HSE06+D3(BJ) predicts that a N substitutional on S in Ag₂AuS₂ [I4/mmm] (1 in 10) has a density of states within about 0.4 eV of the Fermi level of 0.209 states/eV per atom.

r²SCAN predicts that an Y substitutional on Ba in Mg₂BaSi₂ [I4/mmm] (1 in 5) has a density of states within about 0.4 eV of the Fermi level of 0.320 states/eV per atom.

LDA gives PtNbHfS₆ [P3m1] a density of states within about 0.4 eV of the Fermi level of 0.259 states/eV per atom.

HSE predicts that an In substitutional on Pd in MnP-type palladium monosilicide (1 in 16) has a density of states within about 0.4 eV of the Fermi level of 0.260 states/eV per atom.